DFT results

At the r2SCAN+U level, CuCrO2 (R-3m) shows a hole effective mass in the ab plane of 2.4 m_0 and a hole effective mass along the c axis of 15 m_0.